We ran finite-field PBEsol on those unreacted O-H bonds that were held in place (2 per cell) around the step O-H* + O-HfCl3* → (O)2HfCl2* + HCl (earlier: HfCl4 binds at O-H and loses Cl as HCl; one surface proton had also moved) on hydroxylated monoclinic HfO2(001), with 7.6 bridging OH per nm² (1.1 nm² cell) (remark: not checked against measurements; the product may have lower forms; each bond is taken as a local mode) and found that its sum of the infrared intensities of their stretching vibrations after the step, for light polarized along the surface normal is 38 km/mol.
When those unreacted Si-H bonds that were held in place (6 per cell) around the step Si-H* + HfBr4 → Si-HfBr3* + HBr on (2×1)-reconstructed Si(100) surface with each dimer atom capped by a single H (in-plane cell area of 1.2 nm²) is calculated with finite-field PBEsol (remark: not checked against measurements; each bond is taken as a local mode), the sum of the infrared intensities of their stretching vibrations before the step, for light polarized along the surface normal is 82 km/mol.
When those unreacted O-H bonds that were held in place (3 per cell) around the step O-H* + O-Hf(OMe)3* → (O)2Hf(OMe)2* + MeOH (earlier: Hf(OMe)4 monomer binds at O-H and loses OMe as MeOH) on amorphous SiO2 with 4.1 OH per nm² (1.5 nm² cell) is calculated with finite-field PBEsol (remark: not checked against measurements; one small patch, and a learned potential made the glass; each bond is taken as a local mode), the sum of the infrared intensities of their stretching vibrations before the step, for light polarized along the surface normal is 573 km/mol.
We ran finite-field PBEsol on those unreacted Ge-H bonds that were held in place (5 per cell) around the step Ge-H* + MoO2Cl2 → Ge-MoO2Cl* + HCl on (2×1)-reconstructed Ge(100) surface with each dimer atom capped by a single H (in-plane cell area of 1.3 nm²) (remark: not checked against measurements; each bond is taken as a local mode) and found that its sum of the infrared intensities of their stretching vibrations before the step, for light polarized along the surface normal is 127 km/mol.
When those unreacted O-H bonds that were held in place (2 per cell) around the step O-HfCl3* + H2O → O-HfCl2(OH)* + HCl (earlier: HfCl4 binds at O-H and loses Cl as HCl) on amorphous InGaZnO<sub>4</sub> surface with 6.9 OH groups per nm² (in-plane cell area of 1.2 nm²) is calculated with finite-field PBEsol (remark: not checked against measurements; one small patch, and a learned potential made the glass; other bonds also changed, which the equation doesn't show; the product may have lower forms; each bond is taken as a local mode), the sum of the infrared intensities of their stretching vibrations after the step, for light polarized along the surface normal is 25 km/mol.
We ran finite-field PBEsol on those unreacted O-H bonds that were held in place (15 per cell) around the step O-H* + HfBr4 → O-HfBr3* + HBr on OH-terminated α-Al<sub>2</sub>O<sub>3</sub>(0001) with 15.3 bridging OH nm⁻² (in-plane cell area of 1.4 nm²) (remark: not checked against measurements; each bond is taken as a local mode) and found that its sum of the infrared intensities of their stretching vibrations before the step, for light polarized along the surface normal is 89 km/mol.
We ran finite-field PBEsol on those unreacted Ge-H bonds that were held in place (2 per cell) around the step Si-H* + Hf(NEtMe)4 → Si-Hf(NEtMe)3* + HNEtMe on Si<sub>0.5</sub>Ge<sub>0.5</sub>(100)-(2×1):H (one H bonded to each dimer atom) (in-plane cell area of 1.2 nm²) (remark: not checked against measurements; one random arrangement of the alloy; the product may have lower forms; each bond is taken as a local mode) and found that its sum of the infrared intensities of their stretching vibrations after the step, for light polarized along the surface normal is 32 km/mol.